{"formula": "Si2N2O", "sg": "Cmc21", "case": "F on O's site next to a vacancy of N, charge +1, spin 1/2, about C1 symmetry, nucleus: Si with 2 N at 1.72 to 1.73 Å, 2.65 Å from the atom with the most spin", "xc": "r²SCAN on HSE06 geometries", "remark": "this charge is never the stable one; the isotropic part lacks core polarization", "²⁹Si isotropic hyperfine coupling constant [MHz]": 81.0, "anisotropic ²⁹Si hyperfine constant b (A∥ = a + 2b) [MHz]": -21.0}
{"formula": "beta-Si3N4", "sg": "P63/m", "case": "C on Si's site next to interstitial O, charge -1, spin 1/2, about C1 symmetry, nucleus: Si with 4 N at 1.71 to 1.74 Å, 1.71 Å from the atom with the most spin", "xc": "PBEsol on HSE06 geometries", "remark": "this charge is never the stable one; the isotropic part lacks core polarization", "²⁹Si isotropic hyperfine coupling constant [MHz]": 23.9, "anisotropic ²⁹Si hyperfine constant b (A∥ = a + 2b) [MHz]": -1.31}
{"formula": "diamond cubic Si", "case": "Fe_{i}, charge 0, spin 1, about Td symmetry, nucleus: Si with 4 Si at 2.35 to 2.38 Å and 1 Fe at 2.74 Å, 2.74 Å from the atom with the most spin, mean of 6 alike", "xc": "DD-PBE0 on HSE06 geometries", "remark": "the isotropic part lacks core polarization", "²⁹Si isotropic hyperfine coupling constant [MHz]": -6.42, "anisotropic ²⁹Si hyperfine constant b (A∥ = a + 2b) [MHz]": 0.86}
{"formula": "4H-SiC", "case": "N_{C}–F_{C}, 4H polytype, charge +1, spin 1/2, on the hexagonal site of C and the quasi-cubic site of C, about C1 symmetry, nucleus: Si with 3 C at 1.87 to 1.99 Å, 3.11 Å from the atom with the most spin", "xc": "DD-PBE0 on HSE06 geometries", "remark": "this charge is never the stable one; rough, as it's sensitive to the k-mesh; the isotropic part lacks core polarization", "²⁹Si isotropic hyperfine coupling constant [MHz]": 37.1, "anisotropic ²⁹Si hyperfine constant b (A∥ = a + 2b) [MHz]": -4.60}
{"formula": "alpha-quartz SiO2", "case": "Re_{Si}, charge -1, spin 2, about C2 symmetry, nucleus: Si with 4 O at 1.57 to 1.63 Å, 3.31 Å from the atom with the most spin, mean of 2 alike", "xc": "PBEsol on HSE06 geometries", "remark": "the ground state is unsure; the isotropic part lacks core polarization", "²⁹Si isotropic hyperfine coupling constant [MHz]": -9.86, "anisotropic ²⁹Si hyperfine constant b (A∥ = a + 2b) [MHz]": -0.67}
{"formula": "bixbyite In2O3", "sg": "Ia-3, #206", "case": "Si_{In}–N_{O}, charge +1, spin 1/2, on the In site with 6 O at a mean 2.19 Å, about C1 symmetry, nucleus: Si with 4 O at 1.68 to 1.69 Å, part of the defect, 2.82 Å from the atom with the most spin", "xc": "DD-PBE0 on HSE06 geometries", "remark": "this charge is never the stable one; the isotropic part lacks core polarization", "²⁹Si isotropic hyperfine coupling constant [MHz]": 7.03, "anisotropic ²⁹Si hyperfine constant b (A∥ = a + 2b) [MHz]": -0.32}
{"formula": "zinc-blende SiGe", "sg": "F-43m", "case": "vacancy of Ge next to a vacancy of Si, an ordered alloy, charge -2, spin 1, about Cs symmetry, nucleus: Si with 3 Ge at 2.41 to 2.51 Å, 4.33 Å from the atom with the most spin, mean of 2 alike", "xc": "DD-PBE0 on HSE06 geometries", "remark": "the isotropic part lacks core polarization", "²⁹Si isotropic hyperfine coupling constant [MHz]": -25.4, "anisotropic ²⁹Si hyperfine constant b (A∥ = a + 2b) [MHz]": -1.96}